Calculated properties

nickel-doped tetragonal ZrO2 (space group P42/nmc) with Ni on 6.25% of its cation sites and compensating vacancies on 3.12% of its O sites, no applied stress, one SQS realization with cell contents Zr30Ni2O62
functional: PBEsol
remark: not checked against measurements
mean electronic dielectric constant: 5.61

the gas-phase reaction MoOCl4 + Si(OH)(CH3)(OSiH3)2 → MoO(OSi(CH3)(OSiH3)2)Cl3 + HCl, second reactant: a molecular model of a silanol beside a methyl; surface modeled: a low-k organosilicate
functional: transition-state theory with Eckart tunneling on PBE0-D3(BJ)//ωB97X-D3(BJ)
remark: not checked against measurements
log10 of the bimolecular rate constant in cm³/(molecule·s) at 100 °C (high-pressure limit): -16.5
log10 of the bimolecular rate constant in cm³/(molecule·s) at 200 °C (high-pressure limit): -16.6
log10 of the bimolecular rate constant in cm³/(molecule·s) at 300 °C (high-pressure limit): -16.6
log10 of the bimolecular rate constant in cm³/(molecule·s) at 400 °C (high-pressure limit): -16.6

the gas-phase dissociative electron attachment e⁻ + TeCl(OMe) → Te(OMe) + Cl⁻
functional: CCSD(T)//ωB97X-D3(BJ)
remark: not checked against measurements
thermochemical threshold at 0 K: -0.80 eV

oxygen vacancy near the a-Al2O3/a-InGaZnO4 interface, 1.2 Å into the amorphous Al2O3 from interface 1, total charge +1, reaction: H in the O vacancy → the vacancy + H on a nearby anion
functional: HISS + transition-state theory with a kT/h prefactor
remark: one path at one site in one model; the products have a lower arrangement; not checked against measurements
log10 of the reverse-reaction rate per second with zero-point vibrational energy correction, 125 °C: 1.3
log10 of the reverse-reaction rate per second with zero-point vibrational energy correction, 400 °C: 6.3

the gas-phase dissociative ionization e⁻ + MnO → Mn⁺ + O + 2 e⁻
functional: B2GP-PLYP-D3(BJ)//ωB97X-D3(BJ)
remark: not checked against measurements
thermochemical threshold at 0 K: 10.58 eV

Si4O5N2 on a Si(001) substrate, Si dangling bond (backed by three Si, a model of the Pb1 centre) near the interface, 1.0 Å into the Si from interface 2, total charge +1, reaction: Si-H + H in a bond of the channel → bare Si + H2
functional: HSE06
remark: one path at one site in one model; the H2 is bound to the site; this method missed its lab check
energy at the top of the reaction barrier, taking an isolated uncharged dangling bond plus free H2 plus a hole at the silicon valence-band top as zero: 0.47 eV
product-state energy referenced to the neutral dangling bond alone, gaseous H2 and a hole at the valence band edge of Si: -0.02 eV

Sc-doped polar orthorhombic ZrO2 (Pca2₁) with Sc on 18.8% of cation sites and charge-compensating vacancies on 4.69% of O sites, no applied stress, one SQS realization with cell contents Zr26Sc6O61
functional: HSE06
remark: not checked against measurements; the polar phase is strongly distorted; a more distorted form of the stress-free polar phase is lower
computed Eg (counting any defect levels): 5.01 eV

bare Cu(111), O atom (in CH3O; bonded to C, and to 3 Cu of the surface) of reacted Ge(OMe)4 (split into C3H9GeO3 (on Cu) and CH3O (on Cu)), coverage 1.14 per nm²
functional: r²SCAN on r²SCAN+rVV10 geometries
remark: other products may be lower
ground-state Bader charge of O: -1.16 e
QTAIM charge of O in the presence of the core hole, including the hole's charge: -0.74 e
adsorbate Bader electron gain in the core-hole state (overstates charge transfer): 0.53

dissociation of CHF2CF2 into CHF2CF and F in the gas phase, parent molecule: 1,1,2,2-tetrafluoroethyl radical
functional: B2GP-PLYP-D3(BJ)//ωB97X-D3(BJ)
remark: not checked against measurements
BDE at 0 K: 4.82 eV

free pair of neutral beryllium and technetium atoms, lowest-lying state found, rV(r)/(Z_1Z_2) in atomic units
functional: scalar-relativistic r²SCAN
remark: not checked against measurements; r2SCAN's free Tc atom has a configuration that isn't the lowest in CCSD(T)
screening function at r = 1.3 Å: 0.00337
screening function at r = 1.4 Å: 0.00198
screening function at r = 1.5 Å: 0.000916
screening function at r = 1.6 Å: 0.000116
screening function at r = 1.8 Å: -0.000832
screening function at r = 2 Å: -0.00115

gaseous Ti(NCO)3, name: tris(isocyanato)titanium
functional: ωB97M-V//ωB97X-D3(BJ)
remark: not checked against measurements
adiabatic electron affinity (EA_a): 2.21 eV

the reactant complex of the gas-phase protolysis NbI5 + CH3OH → Nb(CH3O)I4 + HI, singlet
functional: ωB97X-D3(BJ)
Nb-I bond length (bond that breaks during the reaction): 2.70 Å
Mayer bond order for the niobium–iodine bond that undergoes cleavage in the reaction: 1.14
H-O bond length (bond that breaks during the reaction): 0.97 Å
Mayer bond order for the hydrogen–oxygen bond that undergoes cleavage in the reaction: 0.91
Nb–O distance (bond formed in the reaction): 2.35 Å
bond order (Mayer) of the Nb–O bond formed on going from reactants to products: 0.29

H2O adsorption on AlN(10-10) bearing Al–NH2 and N–H terminations, one per top atom, coverage 1.08 × 10¹⁴ cm⁻², molecular state
functional: r²SCAN+rVV10
substrate deformation energy E_def,sub: 0.32 eV
adsorbate deformation energy: 0.02 eV
interaction term of the adsorption energy, with adsorbate and surface in their deformed geometries: -0.92 eV
nonlocal dispersion contribution to the adsorption energy: -0.11 eV
change in zero-point energy upon adsorption: 0.11 eV
highest-frequency harmonic mode of the adsorbate: 3497 cm-1

SiH2(NEt2)2 adsorbed on a free monolayer of MoS2, with one top S in 16 missing, coverage 0.72 × 10¹⁴ cm⁻², molecular state
functional: r²SCAN+rVV10
remark: the gap nearly closes, so it's sensitive to the cell and method
substrate deformation energy E_def,sub: 0.00 eV
adsorbate deformation energy: 0.04 eV
interaction term of the adsorption energy, with adsorbate and surface in their deformed geometries: -0.79 eV
nonlocal dispersion contribution to the adsorption energy: -0.60 eV

aqueous cleavage of the Si-N bond of Si(NH2)2F-NHSiH3 (a cluster model of silicon nitride) by acetic acid, microsolvated by 3 extra waters, 1 mol/L etchant, associative route
functional: PBE0-D3(BJ)/SMD//B3LYP-D4
remark: this method missed its lab check; probably overstates the barrier, as another protonated group would leave first; ωB97M-V's Si-N barriers are far below those from measured etch rates
ΔG‡ at 25 °C (maximum rise in G from the reactants or any prior minimum): 49.2 kJ mol⁻¹
lg(k/s⁻¹) per bond from Eyring theory at 25 °C and c(etchant) = 1 mol/L: 4.2

bare amorphous InGaZnO4, Ti atom (in C6H18N3Ti; bonded to 3 N, and to O of the surface) of reacted Ti(NMe2)4 (split into C6H18N3Ti (on O and Zn) and C2H6N (on Ga)), coverage 0.86 per nm²
functional: r²SCAN on r²SCAN+rVV10 geometries
remark: one small patch, and a learned potential made the glass; other products may be lower
ground-state Bader charge of Ti: 2.08 e

ionizing collision of an electron with a free ReO3(OH) molecule producing ReO2(OH) + O⁺ + 2e
functional: ωB97M-V//ωB97X-D3(BJ)
remark: not checked against measurements
thermochemical threshold at 0 K: 19.41 eV

Al0.75Sc0.25N, layered hexagonal, buckling suppressed by constraint, Ga dopant on 8.33% of cation sites, no applied stress, one SQS realization with cell contents Al32Sc12Ga4N48
functional: r²SCAN+rVV10
remark: not checked against measurements
ΔE relative to wurtzite: 137.4 meV per formula unit

splitting of Rh(C2H5)F2* into RhF2* + C2H5* on the mixed aluminum/rhodium-terminated RhAl(110) surface
functional: optB88-vdW//rev-vdW-DF2
remark: the same calculation in rev-vdW-DF2 missed its lab check
activation energy from the adsorbed reactant: 1.17 eV

tungstenite (tungsten(IV) sulfide) (space group #194), titanium-for-tungsten substitution (TiW)
functional: r²SCAN+rVV10 with HSE06 band edges
remark: this method missed its lab check
q_max (stable charge states): 0.00 e
lowest stable defect charge state: -2 e

HNMe2 adsorbed on bare NiAl(110), coverage 1.08 × 10¹⁴ cm⁻², molecular state
functional: rev-vdW-DF2
d_min(N_ads-Al_surf): 2.13 Å

4H-carborundum (space group #186), ruthenium-for-carbon substitution (RuC), 4H, C(k) site, neutral charge state, defect concentration 1×10²⁰ cm⁻³
functional: PBEsol (partly with r²SCAN force constants) + T-matrix and Boltzmann transport
remark: the same calculation in r2SCAN missed its lab check; from a small supercell, whose images affect the defect strongly
average phonon-defect scattering rate at 2 THz due to force-constant changes only: 0.25 ns⁻¹
average phonon-defect scattering rate at 3 THz due to force-constant changes only: 58 ns⁻¹
average phonon-defect scattering rate at 4 THz due to force-constant changes only: 9.8 ns⁻¹
average phonon-defect scattering rate at 6 THz due to force-constant changes only: 75 ns⁻¹
average phonon-defect scattering rate at 8 THz due to force-constant changes only: 130 ns⁻¹
average phonon-defect scattering rate at 12 THz due to force-constant changes only: 110 ns⁻¹

beta-gallium sesquioxide (space group #12), oxygen–oxygen defect pair (O_{i}–O_{i}), most stable geometry for each charge state
functional: HSE06
remark: not checked against measurements
Fermi level above EV at which the stable charge state changes between 0 and -2, for a hydrostatic volume change of -1.5%: 2.860 eV
Fermi level above EV at which the stable charge state changes between 0 and -2, for a hydrostatic volume change of +1.5%: 2.917 eV
CTL (0/-2) referenced to the valence band edge, -2% in-plane biaxial strain on (001): 3.010 eV
CTL (0/-2) referenced to the valence band edge, +2% in-plane biaxial strain on (001): 2.690 eV
CTL (0/-2) referenced to the valence band edge at -1% strain, uniaxial loading along [100]: 2.914 eV
CTL (0/-2) referenced to the valence band edge at +1% strain, uniaxial loading along [100]: 2.868 eV

bare Ru(0001), C atom (in C3H7Cl2Si; bonded to 2 H, C and Si) of reacted Si(nPr)Cl3 (split into C3H7Cl2Si (on Ru) and Cl (on Ru)), coverage 0.99 per nm²
functional: r²SCAN ΔSCF on r²SCAN+rVV10 geometries
remark: its lab check passed, but had no case like this; other products may be lower
EB(C 1s) (EF = 0, calibrated to one experimental line): 283.97 eV